Simulation summary

Crystal & Space group & Method & Remark & ΔE$_f$ [eV atom⁻¹] \\
\hline
Sn₂SeSO₁₀ & #5 & PBEsol+D3(BJ) & doubtful: it includes the strain energy of another functional's geometry & -1.28 \\